Calculations on monoclinic Ca₂LaPd₂ (P2₁/m) with r2SCAN yield a states at the Fermi level per eV per atom of its element (Ca 3d) of 0.33, a states at the Fermi level per eV per atom of its element (La 5d) of 1.08, a states at the Fermi level per eV per atom of its element (La 4f) of 0.061 and a states at the Fermi level per eV per atom of its element (Pd 4d) of 0.094.